| formula | symmetry | system | functional | remark | result |
|---|---|---|---|---|---|
| Ca2Ag4SnGe3 | Amm2 | - | GGA-PBEsol | - | volume 20.9 Å3/atom |
| Cd3Se2Te2Zn | Pmm2, no. 25 | neutral tellurium interstitial (Te_i), 32-atom cell, from the pure elements | r²SCAN | - | E_form 1.72 eV |
| Mo4S8Se2Ti | - | neutral selenium on the molybdenum site (Se_Mo) (site 3 of 4) in a sheet, 30-atom cell, from the pure elements | r²SCAN+SOC | doubtful: it includes the strain energy of another functional's geometry | E_form 6.18 eV |
| (001)-oriented FeNiSe4 surface | P21/c, no. 14 | 11.5 Å film | BEEF-vdW | doubtful: it includes the strain energy of another functional's geometry | surface energy per unit area 0.37 J m-2 |
| Mo5TaW | I4mm, no. 107 | neutral molybdenum on the tantalum site (Mo_Ta), 35-atom cell, from the pure elements | SCAN+rVV10 | doubtful: it includes the strain energy of another functional's geometry | E_form 0.64 eV |
| (0001)-oriented NbRu3 surface | P63/mmc, no. 194 | 4.3 Å film | HSE | doubtful: it includes the strain energy of another functional's geometry | surface energy per unit area 2.41 J m-2 |
| (110)-oriented Co4Ir3Pt surface | P4mm, no. 99 | 9.3 Å film | GGA-PBEsol | - | magnetization M 0.80 Bohr magnetons per atom |
| (100)-oriented C2NTi6 surface | P42/mnm, no. 136 | 5.0 Å film | r²SCAN | - | E_vac − EF 3.07 eV |
| Ru2GeSn | P4/mmm | neutral Ru vacancy, 32-atom cell, from the pure elements | TM | doubtful: it includes the strain energy of another functional's geometry | E_form 1.32 eV |
| delafossite CoO2Pt | - | - | TPSS | - | N(E) within ~0.4 eV of EF 0.239 states/eV per atom |
| Ag5Cu2 | R-3m, no. 166 | - | r²SCAN+SOC | doubtful: it includes the strain energy of another functional's geometry | E_form 0.07 eV per atom |
| MgZnHg4Se6 | Cm | - | GGA-PBEsol | - | density ρ 6.926 g/cm3; average nearest-neighbor distance ⟨dNN⟩ 2.546 Å; lattice parameter a 7.371 Å; lattice constant b 12.76 Å; unit-cell parameter c 7.373 Å; conventional-cell β 109.2 ° |
| AuInNi3 | C2/m, no. 12 | - | GGA-PBEsol | - | density ρ 11.88 g/cm3; average nearest-neighbor distance ⟨dNN⟩ 2.492 Å; lattice parameter a 12.39 Å; lattice constant b 4.883 Å; unit-cell parameter c 4.631 Å; conventional-cell β 103.2 ° |
| (010)-oriented NaPSe3 surface | C2/m, no. 12 | 11.5 Å film | HSE | - | calculated E_gap 2.10 eV |
| Cu2GeO4 | C2/c, no. 15 | fluorine atom occupying an oxygen lattice site (F_O), 1 in 16 | r²SCAN | - | calculated largest energy gap near the Fermi level 0.745 eV; calculated E_LUMO − E_HOMO 0.000 eV |
| Al5Co6Ga3 | Pm, no. 6 | - | r²SCAN | doubtful | energy of mixing ΔE_mix (reference states: Co3Ga4 and Co3Al4, both in space group R-3m) -11.36 meV/atom |
| Rh3Ti | Pm-3m, no. 221 | platinum atom occupying a titanium lattice site (Pt_Ti), 1 in 8 | r²SCAN | - | lattice parameter a 3.828 Å; average distance from the dopant site to its 12 nearest neighbors 2.701 Å; relative change in mean atomic volume 0.247 % |
| BaGa2Pt2 | I4/mmm, no. 139 | potassium atom occupying a barium lattice site (K_Ba), 1 in 5 | HSE | doubtful: it includes the strain energy of another functional's geometry | energy of substitution 1.83 eV |
| (100)-oriented Ge3LaPt surface | I4mm, no. 107 | 9.0 Å film | HISS | - | calculated E_gap 0.00 eV |
| La2Rh4ScSi3 | C222, no. 21 | silver atom occupying a rhodium lattice site (Ag_Rh) (site 2 of 3), 1 in 12 | HSE | - | N(E) within ~0.4 eV of EF 0.442 states/eV per atom |
| La3LuO9Y2 | P3m1, no. 156 | - | HSE | - | calculated largest energy gap near the Fermi level 5.249 eV; calculated E_LUMO − E_HOMO 5.249 eV |
| Ge4SSe3 | - | boron atom occupying a germanium lattice site (B_Ge) (site 3 of 4) in a sheet, 1 in 16 | HSE | - | maximum local spin moment 0.156 μB |
| NiWO4 | P2/c | Cl substituting for O (next to 1 Ni and 2 W), 1 in 16 | optPBE-vdW | not the ground state; doubtful: it includes the strain energy of another functional's geometry | energy of substitution 2.55 eV |
| (100)-oriented AgCl6InK surface | C2, no. 5 | 10.4 Å film | GGA-PBEsol | - | surface energy per unit area 0.13 J m-2 |